Li₆CdTl₅ (P3m1)
functional: DFT (PBE)
DOS within ~0.4 eV of E_F: 0.333 states/eV per atom

Ba2ZrSnO6 (Fm-3m)
functional: rigid-ion Morse (force field)
bulk modulus B_0: 166 GPa

rock-salt CeS, (110) surface plane, 7.9 Å slab
functional: WC
remark: doubtful
DOS within ~0.2 eV of E_F: 2.269 states/eV per atom

ScInN2 (P4/mmm), (110) surface, 6.8 Å film
functional: SevenNet-0 (machine-learned potential)
γ_surf: 0.85 J/m²

GeC3Si4O16 (C2)
functional: DFT (PBE)
formation energy from the elements: -1.87 eV atom⁻¹

SnGe₁₀Si (Pm), neutral Ge vacancy (V_Ge) (site 7 of 10), 24 atoms per supercell, pure elements as reference
functional: DFT (PBEsol)
remark: doubtful: it includes the strain energy of another functional's geometry
formation energy: 1.37 eV

WSiGe (Cmmm)
functional: DFT (LDA)
DOS within ~0.4 eV of E_F: 0.198 states/eV per atom

ordered YSc₁.₅Al₀.₅N₃ (Cm)
functional: DFT (PBEsol)
unit-cell edge length a: 10.62 Å
lattice parameter b: 3.198 Å
c-axis lattice parameter: 9.341 Å